Compound  Space group  Functional  Result
tetragonal RuIrO₄  I4₁md, #109  HSE  calculated least direct gap 1.03 eV
hexagonal LaNdH₂I₄  P-6m2, #187  r2SCAN+rVV10 shifted to the HSE06 gap  refractive index at long wavelengths 2.25; electronic permittivity 5.04; refractive index at 589 nm 2.34; birefringence at long wavelengths 0.017; birefringence at 589 nm 0.026; Abbe number 18
CaLa2Cu2O6  I4/mmm  r²SCAN  Neel temperature 294 K; mean field temperature 473 K; Curie Weiss temperature -296 K; magnon bandwidth 559 meV; fastest magnon speed 180 km/s
orthorhombic SrRhAs₂  Imm2, #44  r²SCAN  unscreened plasma energy of free electrons 3.04 eV; least unscreened plasma energy over polarisations 1.33 eV; lowest plasmon 15.00 eV; sunlight absorbed by an opaque piece 57 %; daylight through a 10 nm film 30 %; width of hyperbolic range 0.12 eV